Calculated properties

At the r2SCAN+rVV10 level, a Fe dopant on a Ga site (Fe_Ga) in trigonal V₈Ga₂C₃N₃ [P3̄m1] (Fe doping level: 16.7%) (remark: doubtful) shows a density of states within about 0.4 eV of the Fermi level of 0.549 states/eV per atom, a spin polarisation near the Fermi level of 8.12 %, a net spin moment of the cell of 2.733 μB and a largest spin moment on one atom of 3.058 μB.